DFT results

With r²SCAN, we obtain for the (1 1 0) facet of Pb5Zr4TiO15 [Cm] (remark: perhaps lowered by a distortion) a surface energy per unit area of 1.00 J/m2.

With r2SCAN+rVV10, we obtain for the (0 1 0) facet of KBa3Ga5Se10Cl2 [P1] a surface energy per unit area of 0.48 J/m2.

Calculations on the (1 0 0) facet of Cu16Cd7MnSi8S32 [Cm] with r²SCAN yield a surface energy per unit area of 0.25 J/m2.

Calculations on the (1 2 0) facet of BePt7(SO4)8 [P-1] with r²SCAN (remark: perhaps lowered by a distortion) yield a surface energy per unit area of 0.65 J/m2.